At the TASK level, CsRbLi<sub>2</sub>Br<sub>4</sub> (Imm2, #44) (remark: doubtful) shows a hole eff. mass (directional harmonic avg.) of 1.362 m_0. At the WC level, CuAgAl2S2Te2 (P1) shows a hole eff. mass (directional harmonic avg.) of 0.366 m_0, a Voigt–Reuss–Hill shear modulus of 22.08 GPa, an aggregate Young's modulus Y (VRH) of 59.61 GPa, a highest Γ-point phonon frequency of the simulation cell of 422.1 cm⁻¹, a ΔE<sub>mix</sub> vs. Cc CuAlSTe and Cc AgAlSTe of 6.378 meV per atom and a Poisson's ratio ν<sub>H</sub> in the Hill approximation of 0.350. According to r2SCAN+D3(BJ), GeAsSe (C2/m, #12) has a hole eff. mass (directional harmonic avg.) of 0.422 m_0. At the HISS level, LiLa<sub>2</sub>NbO<sub>6</sub> (P2<sub>1</sub>/c, #14) (remark: doubtful) shows a hole eff. mass (directional harmonic avg.) of 2.199 m_0.